DFT results

With optB88-vdW, we obtain for rutile-type iridium oxide a density of states within about 0.2 eV of the Fermi level of 0.521 states/eV per atom.
Calculations on NbBSe (R-3m) with SCAN+rVV10 yield an energy of formation of -0.9 eV per atom.
With rVV10, we obtain for PbHgSeTe (P-6m2) an energy of formation of -0.1 eV per atom.
With r²SCAN, we obtain for Al5AsSb4 (R3m) (+3% uniaxial strain along [1-100], other dimensions held) (remark: without LO-TO splitting) a top optical phonon of 351 cm⁻¹.
With HSE, we obtain for CdIn2SiAs4 (I-42m) an energy of formation of -0.3 eV per atom.
When LiCl (Fm-3m) is measured, the bulk modulus is 29.8 GPa (rocksalt, 298 K, isothermal, from compiled compressibilities). With GGA-PBEsol, we obtain for B1 lithium chloride a bulk modulus of 35 GPa.
With RPA@r2SCAN, we obtain for HfZrC (P3m1) an energy of formation of -0.7 eV per atom.
Calculations on ordered Ba0.5Sr0.5Te (R-3m) ([11-20] axis strained uniaxially by +3%) with r²SCAN yield a lattice constant c of 23.62 Å, a density of 4.825 g/cm³, a mean distance to the nearest neighbour of 3.404 Å, a shortest distance from Ba to its first shell of neighbours of 3.497 Å, a longest distance from Ba to its first shell of neighbours of 3.526 Å and a mean transverse strain of -0.841 %.